Simulation summary

- Sc4IrPd2Sn (R-3m): DFT (r2SCAN) reflectance (450 nm) 37 %, reflectance (550 nm) 40 %, reflectance (633 nm) 50 %, reflectance (650 nm) 52 %
- SrNiRuB2 (I-4m2, no. 119): DFT (r2SCAN) reflectance (450 nm) 38 %, reflectance (550 nm) 43 %, reflectance (633 nm) 47 %, reflectance (650 nm) 47 %
- BaSr2CaCu (P4/mmm, no. 123): DFT (r2SCAN) reflectance (450 nm) 46 %, reflectance (550 nm) 69 %, reflectance (633 nm) 60 %, reflectance (650 nm) 60 %
- Ca4Rh7Sn6 (Im-3m): DFT (r2SCAN) reflectance (450 nm) 54 %, reflectance (550 nm) 57 %, reflectance (633 nm) 54 %, reflectance (650 nm) 54 %
- La2YNi2 (P4/mbm, no. 127): DFT (r2SCAN) reflectance (450 nm) 60 %, reflectance (550 nm) 62 %, reflectance (633 nm) 64 %, reflectance (650 nm) 64 %
- Mg5Pd4Zn (P4/mmm, no. 123): DFT (r2SCAN) reflectance (450 nm) 68 %, reflectance (550 nm) 69 %, reflectance (633 nm) 75 %, reflectance (650 nm) 76 %
- HfZr3Sb4 (R3, no. 146): DFT (r2SCAN) reflectance (450 nm) 44 %, reflectance (550 nm) 46 %, reflectance (633 nm) 47 %, reflectance (650 nm) 48 %
- LaY2RhAl3Si2 (Amm2): DFT (r2SCAN) reflectance (450 nm) 51 %, reflectance (550 nm) 51 %, reflectance (633 nm) 51 %, reflectance (650 nm) 51 %
- naldrettite (Pd2Sb): DFT (r2SCAN) reflectance (450 nm) 52 %, reflectance (550 nm) 56 %, reflectance (633 nm) 61 %, reflectance (650 nm) 62 %
- BaRh3BAs (Cmcm, no. 63): DFT (r2SCAN) reflectance (450 nm) 45 %, reflectance (550 nm) 51 %, reflectance (633 nm) 51 %, reflectance (650 nm) 51 %
- Zn3GaO4 (I-42m, no. 121): DFT (r2SCAN) reflectance (450 nm) 1 %, reflectance (550 nm) 4 %, reflectance (633 nm) 66 %, reflectance (650 nm) 72 %
- Mg3Ni2Sn2 (R-3m, no. 166): DFT (r2SCAN) reflectance (450 nm) 52 %, reflectance (550 nm) 56 %, reflectance (633 nm) 55 %, reflectance (650 nm) 56 %
- Sn2GeTe3 (Immm, no. 71): r²SCAN+rVV10 reflectance (450 nm) 77 %, reflectance (550 nm) 70 %, reflectance (633 nm) 79 %, reflectance (650 nm) 79 %
- Pd2Au2Sn (Imma, no. 74): DFT (r2SCAN) reflectance (450 nm) 49 %, reflectance (550 nm) 55 %, reflectance (633 nm) 59 %, reflectance (650 nm) 60 %
- ScMgB (P-3m1): DFT (r2SCAN) reflectance (450 nm) 60 %, reflectance (550 nm) 74 %, reflectance (633 nm) 68 %, reflectance (650 nm) 66 %
- MgHf2P3 (P-3m1): DFT (r2SCAN) reflectance (450 nm) 39 %, reflectance (550 nm) 36 %, reflectance (633 nm) 32 %, reflectance (650 nm) 31 %
- TiPdSi (Pnma, no. 62): DFT (r2SCAN) reflectance (450 nm) 52 %, reflectance (550 nm) 52 %, reflectance (633 nm) 55 %, reflectance (650 nm) 56 %
- Ca2Al3 (Fdd2): DFT (r2SCAN) reflectance (450 nm) 58 %, reflectance (550 nm) 65 %, reflectance (633 nm) 67 %, reflectance (650 nm) 66 %
- Sc6C2SeS3 (C2/m, no. 12): DFT (r2SCAN) reflectance (450 nm) 28 %, reflectance (550 nm) 30 %, reflectance (633 nm) 23 %, reflectance (650 nm) 22 %
- Sc2MgAu4In (R-3m, no. 166): DFT (r2SCAN) reflectance (450 nm) 46 %, reflectance (550 nm) 49 %, reflectance (633 nm) 58 %, reflectance (650 nm) 60 %
- Ti4Pd3Zn2 (P-3m1): DFT (r2SCAN) reflectance (450 nm) 49 %, reflectance (550 nm) 50 %, reflectance (633 nm) 56 %, reflectance (650 nm) 57 %
- Pd2AgTl (P4/mmm, no. 123): DFT (r2SCAN) reflectance (450 nm) 56 %, reflectance (550 nm) 64 %, reflectance (633 nm) 63 %, reflectance (650 nm) 63 %
- DyMn2 (Fd-3m, no. 227): DFT (r2SCAN) reflectance (450 nm) 49 %, reflectance (550 nm) 49 %, reflectance (633 nm) 53 %, reflectance (650 nm) 55 %
- Mg2CuAu3 (Cmmm, no. 65): DFT (r2SCAN) reflectance (450 nm) 73 %, reflectance (550 nm) 79 %, reflectance (633 nm) 79 %, reflectance (650 nm) 79 %